When a surface O atom (bonded to Si, and to Hf of the adsorbate; accepting an H bond from O; 0.4 Å below the adsorbate-free surface's top heavy atom) beside reacted Hf(NEtMe)4 (turned into C12H33HfN4 (with H from the slab, on O)) on SiO₂ (amorphous, 4.1 surface OH per nm²) (coverage 0.69 per nm²) is calculated with HSE06 ΔSCF on r2SCAN+rVV10 geometries (remark: its lab check passed, but had no case like this; one small patch, and a learned potential made the glass; the surface is metastable, as it has a lower form; other products may be lower), the O 1s core-level binding energy (CLBE, from the surface's pre-adsorption vacuum level, aligned to one measured peak) is 536.31 eV and the O 1s binding energy shift relative to the substrate peak is -1.86 eV.
When a surface O atom (bonded to 2 Al, and to Zr of the adsorbate; accepting an H bond from O; level with the adsorbate-free surface's top heavy atom) beside the adsorbed product of the step O-H* + ZrCl4 → O-ZrCl3* + HCl on hydroxylated α-Al2O3(0001), with 15.3 bridging OH per nm² (coverage 0.73 per nm²) is calculated with PBEsol ΔSCF on r2SCAN+rVV10 geometries (remark: its lab check passed, but had no case like this; the product may have lower forms), the O 1s core-level binding energy (CLBE, from the surface's pre-adsorption vacuum level, aligned to one measured peak) is 534.25 eV and the O 1s binding energy shift relative to the substrate peak is -0.09 eV.
When a surface O atom (bonded to H and Hf, and to Zn of the adsorbate; 0.1 Å above the adsorbate-free surface's top heavy atom) beside the adsorbed product of the step O-H* + ZnEt2 → O-ZnEt* + C2H6 on hydroxylated m-HfO₂(-111) with terminal and bridging OH coverages of 2.3 and 2.3 nm⁻² (coverage 0.76 per nm²) is calculated with PBEsol ΔSCF on r2SCAN+rVV10 geometries (remark: its lab check passed, but had no case like this; the product may have lower forms), the O 1s core-level binding energy (CLBE, from the surface's pre-adsorption vacuum level, aligned to one measured peak) is 536.42 eV and the O 1s binding energy shift relative to the substrate peak is 1.07 eV.